1. TaSe₅ (tantalum selenide) [Cmcm]: r2SCAN+D4 net spin moment 0.0 Bohr magnetons per atom
2. ScIrO4 [P21/c]: r2SCAN+rVV10 maximum local magnetic moment 0.67 μ_B, spontaneous magnetization 0.00 T, energy by which FM order is favored over the best competing order -45 meV per magnetic atom